Simulation summary

DFT-r2SCAN gives RbGeCl₃ (space group P2₁/m, No. 11) a formation energy per atom of -1.5 eV/atom.